triclinic F2O7Te2V2 [No. 2]; r²SCAN+U+rVV10; calculated least direct gap 2.12 eV; calculated band gap with spin-orbit coupling 2.05 eV